With DFT-PBE, we obtain for Pd2V2GeSi3 (Pm) a crystallographic density D_x of 6.548 g/cm^3, a mean distance to the closest neighbouring atom of 2.439 angstrom, a cell length a of 5.782 angstrom, a b of 3.247 angstrom, a unit-cell edge length c of 6.372 angstrom and an angle between the a and c axes of the conventional cell of 91.07 °. Calculations on GaInO7Zn4 (P63/mmc, No. 194) (-1.2% biaxial strain in the (0001) plane) with PET-OMat-S (machine-learned potential) yield a V/N of 12.2 Å³/atom.